Calculated properties

HSE06 gives As(O) in corundum (Al2O3) (q = +5, off-site relaxation to a geometry resembling As_i + neighboring vacancy) (remark: its small supercell probably lowers the symmetry) a distance from As to O (the 2 nearest O among the neighbors of As and of its starting site) of 1.70 Å, a distance from As to Al (the 2 nearest Al among the neighbors of As and of its starting site) of 2.84 Å, a distance from As to Al (the 3rd nearest Al among the neighbors of As and of its starting site) of 2.96 Å and a distance from As to Al (the 4th nearest Al among the neighbors of As and of its starting site) of 2.97 Å.
r2SCAN predicts that As on Sn's site in rutile SnO2 (P42/mnm) (charge +1) has a distance from As to O (the 4 nearest O) of 1.88 Å, a stretching force constant between As and O (the 4 nearest O) of 4.6 eV/Å², a distance from As to O (the 5th to 6th nearest O) of 1.89 Å and a stretching force constant between As and O (the 5th to 6th nearest O) of 3.0 eV/Å².